Q: What does harmonic transition-state theory on r2SCAN+rVV10//rev-vdW-DF2 give for the reaction Ru(hfac)2(CO)2* → Ru(hfac)2(CO)* + CO* on Ru(0001) (hfac: hexafluoroacetylacetonate) (remark: the same calculation in rev-vdW-DF2 missed its lab check on barriers)?
A: The log10 of the forward rate constant in s⁻¹ (200 °C) is 7.6, the log10 of the forward rate constant in s⁻¹ (300 °C) is 8.6, the log10 of the forward rate constant in s⁻¹ (400 °C) is 9.3, the log10 of the backward rate constant in s⁻¹ (300 °C, per site at unit coverages) is -7.7 and the log10 of the reaction probability per collision from the gas (300 °C) is 0.0.

Task: estimate the harmonic transition-state theory on r2SCAN+rVV10//rev-vdW-DF2 result for CH$_{3}$C(O)CHC(CH$_{2}$)O(ads) → CH$_{3}$CCHC(CH$_{2}$)O(ads) + O(ads) on the Mo(321) surface (remark: the same calculation in rev-vdW-DF2 missed its lab check on barriers).
Answer: log10 of the forward rate constant in s⁻¹ (200 °C) 6.2, log10 of the forward rate constant in s⁻¹ (300 °C) 7.4, log10 of the forward rate constant in s⁻¹ (400 °C) 8.2 and log10 of the backward rate constant in s⁻¹ (300 °C, per site at unit coverages) -5.4